Calculated properties

Calculations on an intermediate of the gas-phase reaction HN(CH3)2 + Si(OH)(OSiH3)3 → H2O + Si(OSiH3)3(N(CH3)2) (singlet, whose only reacting bonds are the old H-N and the new Si-N; second reactant: a molecular model of a lone silanol; surface modeled: silica) with ωB97X-D3(BJ) yield a Si–N distance (bond formed in the reaction) of 1.84 Å and a MBO(Si–N) for the bond formed during the reaction of 0.83. With B3LYP-D4/C-PCM, we obtain for the third intermediate in the aqueous cleavage of the Si-N bond of SiF3-NH2 (a cluster model of silicon nitride) by OH⁻ (3 further explicit waters, etchant at 1 mol/L, associative path; at this point: adduct) a Si–N(leaving group) distance of 1.948 Å, a new-bond length d(Si–O) of 1.622 Å and an angle between the newly formed bond and the leaving-group bond of 94 °. Calculations on the first transition state in the aqueous cleavage of the Si-N bond of Si(OH)3-NHSi(OH)3 (a cluster model of silicon nitride) by water (3 further explicit waters, in pure water, associative path; at this point: Si-O forms) with B3LYP-D4/C-PCM yield a Si–N(leaving group) distance of 1.857 Å, an imaginary frequency magnitude of 119 1/cm, a d(Si–O) of the forming bond of 2.398 Å and an angle between the forming bond and the leaving-group bond of 178 °. With B3LYP-D4/C-PCM, we obtain for TS1 for H₃PO₄-assisted Si–N hydrolysis of Si(NH₂)₂F-NHSiH₃ (Si3N4 cluster model) in water (3 further explicit waters, etchant at 1 mol/L, associative path; at this point: Si-O forms) a Si–N(leaving group) distance of 1.684 Å, an imaginary frequency magnitude of 80 1/cm, a d(Si–O) of the forming bond of 2.508 Å and an angle between the forming bond and the leaving-group bond of 78 °. Calculations on the third transition state in the aqueous cleavage of the Si-N bond of Si(NHSiH3)2(OH)-NHSiH3 (a cluster model of silicon nitride) by water (helped by F⁻) (3 further explicit waters, etchant at 1 mol/L, associative path; at this point: Si-N breaks) with B3LYP-D4/C-PCM yield a Si–N(leaving group) distance of 2.431 Å and an imaginary frequency magnitude of 100 1/cm. Calculations on the first intermediate in the aqueous cleavage of the Si-N bond of Si(NHSiH3)2(NH2)-NH2 (a cluster model of silicon nitride) by OH⁻ (3 further explicit waters, etchant at 1 mol/L, associative path; at this point: adduct) with B3LYP-D4/C-PCM yield a Si–N(leaving group) distance of 1.791 Å, a new-bond length d(Si–O) of 1.825 Å and an angle between the newly formed bond and the leaving-group bond of 89 °. Calculations on the second transition state in the aqueous cleavage of the Si-N bond of Si(CH3)(OH)2-NHSiH3 (a cluster model of SiCN) by OH⁻ (3 further explicit waters, etchant at 1 mol/L, associative path; at this point: Si-N breaks and H transfer) with B3LYP-D4/C-PCM yield a Si–N(leaving group) distance of 1.980 Å and an imaginary frequency magnitude of 1087 1/cm. With B3LYP-D4/C-PCM, we obtain for the fourth intermediate in the aqueous cleavage of the Si-N bond of Si(NH2)2(OH)-NHSiH3 (a cluster model of silicon nitride) by water (helped by H3PO4) (3 further explicit waters, etchant at 1 mol/L, associative path; at this point: adduct) a Si–N(leaving group) distance of 1.852 Å.